Sr2TbRuO6 (P2_1/c) by r²SCAN -> electrons per atom (filled shells, Tb 5d) 1.4, band centre from the valence band top (filled shells, Tb 5d) -3.04 eV, electrons per atom (filled shells, Ru 4d) 5.5, band centre from the valence band top (filled shells, Ru 4d) -4.15 eV, electrons per atom (filled shells, O 2p) 5.0, band centre from the valence band top (filled shells, O 2p) -2.48 eV
Zr2Nb4Ge3C3 (C2/c) by r²SCAN -> states at the Fermi level 0.48 per eV per atom
Fr4PoSe (P4/mmm) by r2SCAN+rVV10 shifted to the HSE06 gap -> refractive index at 589 nm (across c) 2.22, refractive index at 589 nm (along c) 2.24
WPt5Zn4 (P4/mmm) by r²SCAN -> interband ε2 (3 eV) 11, interband ε2 (5 eV) 7.7